Computed values

Task: estimate the SevenNet-0 (machine-learned potential) result for Cr1 F6 Tl1 (space group R-3, #148).
Answer: G_VRH 18.56 GPa, Young's modulus E in the Hill approximation 39.37 GPa, elastic stiffness c11 35.38 GPa, elastic stiffness c12 -9.79 GPa, elastic stiffness c13 13.77 GPa and elastic stiffness c33 47.65 GPa